First-principles data

orthorhombic Mn2LaGe2N (space group Cmmm, No. 65); GGA-PBEsol; E_form -0.61 eV/atom
CsLiHgSe2 (space group I-4m2); RPA@r²SCAN; E_form -1.05 eV/atom
tetragonal Au6PdAg (space group I4/mmm, No. 139); HSE; E_form -0.07 eV/atom
ScAg2Ga2 (space group I4/mmm); HSE; E_form -0.24 eV/atom
monoclinic Ga2Te3 (space group Cc, No. 9); OFR2; E_form -0.34 eV/atom [measured: Ga2Te3 (α, F-43m): formation enthalpy -239 kJ/mol, or -0.495 eV/atom]
monoclinic Zr2TeSe6 (space group C2/m, No. 12); r²SCAN; E_form -1.04 eV/atom
tetragonal Al2Pt2La (space group P4/mmm, No. 123); PBEsol+SOC (remark: doubtful: it includes the strain energy of another functional's geometry); E_form -0.99 eV/atom
Rb2ThAu2Te4 (space group C2/m); PET-MAD-S 1.6 (machine-learned potential); E_form -1.06 eV/atom